DFT results

Task: estimate the GGA-PBEsol result for Pb2NbTaO6 [#123] (external pressure of 4 GPa).
Answer: density of states within about 0.2 eV of the Fermi level 0.408 states/eV per atom

Task: estimate the GGA-PBEsol result for Ti2ZnN [#166].
Answer: density of states within about 0.2 eV of the Fermi level 0.693 states/eV per atom and mean Fermi velocity 2.835 10⁵ m/s

Task: estimate the DFT-LDA result for MnP-type molybdenum monoarsenide [#62] ((001) biaxial strain, ε∥ = +2%, ε⊥ = 0).
Answer: density of states within about 0.2 eV of the Fermi level 0.652 states/eV per atom

Q: What does r²SCAN give for Fe2PtAl3 [#123]?
A: The density of states within about 0.2 eV of the Fermi level is 0.677 states/eV per atom, the spin polarisation near the Fermi level is -33.62 % and the largest spin moment on one atom is 0.148 μB.

Q: What does MS-B86bl give for TaPt2Pd [#59]?
A: The density of states within about 0.2 eV of the Fermi level is 0.437 states/eV per atom.

Q: What does SCAN give for Nb3W2Mo4 [#164] (remark: doubtful)?
A: The density of states within about 0.2 eV of the Fermi level is 0.507 states/eV per atom.

Task: estimate the PBEsol+SOC result for Ru2Co2Cu [#107].
Answer: density of states within about 0.2 eV of the Fermi level 1.282 states/eV per atom, largest spin moment on one atom 0.537 μB and largest orbital moment on one atom, in size 0.021 μB

Task: estimate the M06-SX result for AgPdSn [F-43m].
Answer: density of states within about 0.2 eV of the Fermi level 0.343 states/eV per atom and mean Fermi velocity 13.07 10⁵ m/s

Task: estimate the r²SCAN result for AuVS2 [#166] (external pressure of 10 GPa).
Answer: density of states within about 0.2 eV of the Fermi level 0.415 states/eV per atom and mean Fermi velocity 3.951 10⁵ m/s

Q: What does HSE give for UTi2 [#227]?
A: The density of states within about 0.2 eV of the Fermi level is 1.191 states/eV per atom.

Q: What does GGA-PBEsol give for HfRhPtZn [#119]?
A: The density of states within about 0.2 eV of the Fermi level is 0.286 states/eV per atom and the mean Fermi velocity is 7.314 10⁵ m/s.

Task: estimate the r²SCAN result for CoCu2O3 [#65] (remark: not the ground state).
Answer: density of states within about 0.2 eV of the Fermi level 0.400 states/eV per atom, spin polarisation near the Fermi level -11.13 % and largest spin moment on one atom 2.601 μB

Q: What does PBEsol+SOC give for CrFeSi2 [#225]?
A: The density of states within about 0.2 eV of the Fermi level is 1.159 states/eV per atom, the largest spin moment on one atom is 0.823 μB and the largest orbital moment on one atom, in size is 0.017 μB.

Q: What does HSEsol give for Mg5Sn3 [#123] (in the unit cell of Cd5Sn3)?
A: The density of states within about 0.2 eV of the Fermi level is 0.365 states/eV per atom.

Task: estimate the GGA-PBEsol result for LaNd2SnO [#123] (ε_biax = -1% in the (001) plane) (remark: doubtful: the cells may be in different spin or electronic states, so their differences needn't come from the stated change).
Answer: density of states within about 0.2 eV of the Fermi level 2.530 states/eV per atom, spin polarisation near the Fermi level 83.28 %, largest spin moment on one atom 3.264 μB and energy relative to the unstrained cell -15.18 meV/atom

Q: What does r²SCAN give for VNbC2 [#187] (external pressure of 5 GPa)?
A: The density of states within about 0.2 eV of the Fermi level is 0.515 states/eV per atom and the mean Fermi velocity is 3.752 10⁵ m/s.